Calculated properties

## monoclinic Mg8Rh2In [C2/m]
r²SCAN results
shear modulus: 14.7 GPa
Young's modulus of elasticity: 39.5 GPa
Poisson's ratio (μ): 0.34
density: 3.76 g/cm^3
incompressibility K: 36.0 GPa
AU: 8.1

## tetragonal WMn2Pt9 [P4/mmm]
r²SCAN results
shear modulus: 100 GPa
Young's modulus of elasticity: 264 GPa
Poisson's ratio (μ): 0.32
density: 18.8 g/cm^3
incompressibility K: 244 GPa
AU: 0.33

## monoclinic V2Co4Ni3 [C2/m]
r²SCAN results
shear modulus: 91.0 GPa
Young's modulus of elasticity: 237 GPa
Poisson's ratio (μ): 0.30
density: 8.59 g/cm^3
incompressibility K: 199 GPa
AU: 2.1

## monoclinic BaLaAs2S6 [P21/c]
r2SCAN+rVV10 results
shear modulus: 19.3 GPa
Young's modulus of elasticity: 48.8 GPa
Poisson's ratio (μ): 0.27
density: 4.17 g/cm^3
incompressibility K: 32.7 GPa
AU: 0.48